[PBEsol] CdZn2O3 [P3m1], neutral Zn vacancy (site 3 of 4), 48-atom cell (remark: doubtful: the moment doesn't fit the electron count, so bands are partly filled on this k-mesh): total spin magnetic moment of the cell = 1.72 μB, largest atomic spin magnetic moment = 0.273 μB
[PBE] FeRu [P4/mmm], (110) surface, 7.3 Å film (remark: doubtful: it includes the strain energy of another functional's geometry): surface energy γ = 3.1 J m-2